Calculated properties

1. Mg4Co3PtSb4 (P-43m): r2SCAN+rVV10 (remark: doubtful: it includes the strain energy of another functional's geometry) enthalpy of mixing ΔH_mix from the F-43m end members MgCoSb and MgPtSb -2.589 meV per atom